{"compound": "monoclinic gallium oxide", "system": "Ca substitutional on Ga, Wyckoff position 4i, 6-fold coordinated by O, average bond length 2.00 Å", "method": "r2SCAN with HSE06 band edges + a polaron self-interaction correction", "remark": "such peaks were too low in GaN; this method missed its lab check on levels", "emission peak if radiative (electron capture at charge 0) [eV]": 1.87}
{"compound": "hydrogenated amorphous silicon carbide (SiC:H) with 42% H (modelled as Si40C44H60)", "system": "one NO molecule, at one cell's lowest site, centred 2.91 Å from the nearest atom of the undisturbed glass, closest contact O to H 2.60 Å, at rest", "method": "r2SCAN+rVV10", "remark": "the glass is a bond-switching model; the search can miss sites where the gas takes an electron or reacts", "harmonic wavenumber of the guest with the glass held still (highest mode) [cm-1]": 1960, "harmonic wavenumber of the guest with the glass held still (2nd highest mode) [cm-1]": 90, "harmonic wavenumber of the guest with the glass held still (3rd highest mode) [cm-1]": 70, "harmonic wavenumber of the guest with the glass held still (4th highest mode) [cm-1]": 60, "harmonic wavenumber of the guest with the glass held still (5th highest mode) [cm-1]": 40, "harmonic wavenumber of the guest with the glass held still (6th highest mode) [cm-1]": 40}
{"compound": "SiICH3 adsorbed at the (011) face of PtSi with Si termination (axis convention b < a < c)", "method": "r2SCAN+rVV10//rev-vdW-DF2", "remark": "the same calculation in rev-vdW-DF2 missed its lab check", "formation energy (against CH4(g), SiH4(g), HI(g) and H2(g)) [eV]": -1.56}
{"compound": "an O vacancy with 2 N in place of 2 O beside it near the interface of amorphous HfO2 on amorphous In2O3", "system": "1.3 Å into the amorphous In2O3 from interface 1", "method": "hybrid DFT (HSE06)", "remark": "one site in one model; shallow levels aren't counted; a nearby site is lower; a lower state of another sort isn't counted", "stable charge with the Fermi level at the VBM of amorphous In2O3 [e]": 4, "stable charge with the Fermi level at the CBM of amorphous In2O3 [e]": 2}
{"compound": "cubic silicon", "space_group": "Fd-3m", "system": "Au on Si's site at the 90° Shockley partial, Burgers vector 1/6⟨112⟩, line along ⟨110⟩, glide plane (111), core structure: glide set, with the double-period reconstruction, one defect per 15.4 Å of line", "method": "DFT (r2SCAN)", "distance from Au to its nearest atom (in the bulk, charge 0) [Å]": 2.42, "Löwdin charge of Au (in the bulk, charge 0) [e]": 0.69, "Hirshfeld moment of Au (in the bulk, charge 0) [μB]": 0.56, "relaxation volume (in the bulk, charge 0) [Å³]": 3.2}
{"compound": "S at the asymmetric 104° grain boundary (2 -3 5)/(-1 0 -1) in MnP-type NiSi", "system": "lowest-energy solute arrangement identified, 3.16 per nm²", "method": "DFT (r2SCAN)", "remark": "the solute changed the boundary's structure; a lower structure may exist", "shortest S-Ni distance [Å]": 2.18, "mean Bader charge of the S solute atoms [e]": -0.92, "mean Voronoi volume of the S solute atoms [Å³]": 15.6}
{"compound": "orthorhombic yttrium monosilicide", "space_group": "Cmcm", "system": "stoichiometric composition", "method": "RPBE + transition-state theory with r2SCAN vibrations", "remark": "the same calculation in r2SCAN missed its lab check on diffusion in compounds; a lower path may exist", "Arrhenius activation energy at 300 °C of the net-transport (not tracer) diffusivity of Y (along c) [eV]": 3.96, "log10 of the net-transport (not tracer) diffusivity of Y in cm²/s at 100 °C (along c)": -54.0, "log10 of the net-transport (not tracer) diffusivity of Y in cm²/s at 300 °C (along c)": -35.4, "log10 of the net-transport (not tracer) diffusivity of Y in cm²/s at 400 °C (along c)": -30.2}
{"compound": "polar o-phase (Pca21) ZrO2 (100) film with 6 layers of metal ions and vacuum on both sides", "system": "top and bottom surfaces each with 4 adsorbed H2O per 26 Å² cell, polar direction c", "method": "LDA on r2SCAN+rVV10 geometries", "remark": "not checked against measurements; some molecules are loosely bound and turn easily; sensitive to the arrangement of H", "magnitude of the difference between its faces' vacuum levels [eV]": 1.66}
{"compound": "reaction Ru(CH3NC(CH3)NCH2)(Me-amd)(CO)2* → Ru(Me-amd)(CO)2* + CH3NC(CH3)NCH2* on Ru(10-15)", "system": "Me-amd: N,N'-dimethylacetamidinate", "method": "r2SCAN+rVV10//rev-vdW-DF2", "remark": "this method puts whole depositions too far uphill", "reaction energy (each species adsorbed separately) [eV]": -1.49}
{"compound": "fcc Ir(111) / δ-Ni2Si(010) junction", "system": "stacking from bottom to top, 11:2 coincidence cell, strain ≤ 2%, close-packed rows rotated by 1° from one crystal to the next", "method": "DFT (r2SCAN)", "remark": "an idealized interface", "net Bader charge per area of the lower Ir [e/nm²]": -4.4, "net Bader charge per area of the upper Ni2Si [e/nm²]": 4.4}
{"compound": "InGaZnO4 in the amorphous phase", "system": "H atom (of a hydroxyl; nearest O at 0.982 and 1.86 Å; its O has Ga at 2.00 Å (which has 5 O), In at 2.28 Å (5 O)) at interstitial H (charge +1; as a hydroxyl; nearest metals Ga at 2.4 Å, In at 2.6 Å, Ga at 2.8 Å, Ga at 2.9 Å and Zn at 3.0 Å)", "method": "HSE06 on r2SCAN geometries", "remark": "such values missed their lab check, which had only other elements; a learned potential made the glass; includes a lasting rearrangement of the glass", "quadrupole coupling C_Q of ²H [MHz]": 0.242, "field-gradient asymmetry η": 0.10}
{"compound": "reaction W(CH3C(CH2)(CH3)N)((CH3)3CN)(N(CH3)2)2* → W((CH3)3CN)(N(CH3)2)2* + CH3C(CH2)(CH3)N* on W(110)", "method": "RPBE//rev-vdW-DF2", "remark": "this method puts whole depositions too far uphill", "reaction energy (each species adsorbed separately) [eV]": -1.61}